Calculated properties

TiNbRu (space group I4mm) was studied in PBEsol, where its ΔE_f equals -0.42 eV per atom.